DFT results

Calculations on In3B4 [C2/m] with GGA-PBEsol yield an enthalpy of formation of 0.07 eV per atom.

With r2SCAN+U, we obtain for Ca$_3$Co$_2$O$_5$ [#10] an enthalpy of formation of -2.39 eV per atom.

With r2SCAN+rVV10, we obtain for Mg$_2$Ti$_2$Se$_5$ [#12] an enthalpy of formation of -1.36 eV per atom.

Calculations on Ti2MnIr [Fm-3m] with r²SCAN yield an enthalpy of formation of -0.68 eV per atom.